DFT results

Calculations on Ni(CH3NC(CH3)NCH2)(Me-amd) adsorbed on Al-terminated NiAl(100) (Me-amd: N,N'-dimethylacetamidinate) with rev-vdW-DF2 (remark: some starts fell apart, so it may be short-lived) yield a length of the longest Ni-N bond within the adsorbed species of 2.19 Å.